First-principles data

When a Cu_Nb center in hexagonal NbSi2 (P6222) is calculated with PBEsol + defect scattering theory (remark: not checked against measurements), the average residual resistivity per at.% over crystal directions, dilute limit is 82.7 μΩ cm per at.%.
We ran r2SCAN + defect scattering theory on a V_Si center in orthorhombic TiSi2 (Fddd) (a < b < c) (remark: not checked against measurements) and found that its average residual resistivity per at.% over crystal directions, dilute limit is 28.5 μΩ cm per at.%, its a-axis residual resistivity per atomic percent in the dilute limit is 27.0 μΩ cm per at.%, its residual resistivity increase per at.% of defects along [010], dilute limit is 27.0 μΩ cm per at.% and its residual resistivity increase per at.% of defects along [001], dilute limit is 31.5 μΩ cm per at.%.
When interstitial Co in CoSi2 (Fm-3m) is calculated with RPBE + defect scattering theory (remark: not checked against measurements), the residual resistivity per atomic percent in the dilute limit is 5.39 μΩ cm per at.%.
When a N_i center in orthorhombic Al2Ti (Cmmm) (axes labelled so that a is shorter than b) is calculated with PBEsol + defect scattering theory (remark: not checked against measurements), the average residual resistivity per at.% over crystal directions, dilute limit is 22.3 μΩ cm per at.%.
We ran RPBE + defect scattering theory on a Sb_Cu center in tetragonal CuAl2 (I4/mcm) (remark: not checked against measurements) and found that its average residual resistivity per at.% over crystal directions, dilute limit is 3.72 μΩ cm per at.%.
When a V_Pt center in cubic PtAl (P213) is calculated with RPBE + defect scattering theory (remark: not checked against measurements; only the initial slope, as a whole at.% may add far less; spin-orbit coupling would change it), the residual resistivity per atomic percent in the dilute limit is 44.1 μΩ cm per at.%.
We ran LAK + defect scattering theory on off-center F on Ru's site in RuAl (Pm-3m) (remark: not checked against measurements) and found that its residual resistivity per atomic percent in the dilute limit is 9.92 μΩ cm per at.%.
When carbon displaced off-center from the aluminum lattice site in trigonal Pt2Al3 (P-3m1) (Wyckoff position 1a of Al) is calculated with LAK + defect scattering theory (remark: not checked against measurements), the average residual resistivity per at.% over crystal directions, dilute limit is 14.1 μΩ cm per at.%.
When a V_Al center in orthorhombic Ni5Al3 (Cmmm) (2b Wyckoff site of Al, a shorter than b) is calculated with r2SCAN + defect scattering theory (remark: not checked against measurements), the average residual resistivity per at.% over crystal directions, dilute limit is 12.7 μΩ cm per at.%, the a-axis residual resistivity per atomic percent in the dilute limit is 9.06 μΩ cm per at.%, the residual resistivity increase per at.% of defects along [010], dilute limit is 19.0 μΩ cm per at.% and the residual resistivity increase per at.% of defects along [001], dilute limit is 9.93 μΩ cm per at.%.
We ran r2SCAN + defect scattering theory on chlorine displaced off-center from the nickel lattice site in orthorhombic Al3Ni (Pnma) (remark: not checked against measurements) and found that its average residual resistivity per at.% over crystal directions, dilute limit is 45.3 μΩ cm per at.%, its a-axis residual resistivity per atomic percent in the dilute limit is 46.5 μΩ cm per at.%, its residual resistivity increase per at.% of defects along [010], dilute limit is 37.3 μΩ cm per at.% and its residual resistivity increase per at.% of defects along [001], dilute limit is 52.1 μΩ cm per at.%.
When Cl on Al's site in Al5W (P6322) (the 2b Al site) is calculated with PBEsol + defect scattering theory (remark: not checked against measurements; only the initial slope, as a whole at.% may add far less), the average residual resistivity per at.% over crystal directions, dilute limit is 15.4 μΩ cm per at.%.
We ran PBEsol + defect scattering theory on a Cd_Nb center in cubic Nb (Im-3m) and found that its residual resistivity per atomic percent in the dilute limit is 4.30 μΩ cm per at.%.